Simulation summary

Formula, Space group, System, Method, Remark, Calculated smallest direct gap [eV]
BN, -, "nanosheet, -1.2% uniaxial strain along a shortest lattice vector", non-SCC DFTB+LJ (tight binding), -, 3.939
RuIn3, P42/mnm, -3% uniaxial strain along [001], PBEsol, doubtful: the gap is so narrow that the bands may be crossed or inverted, 0.585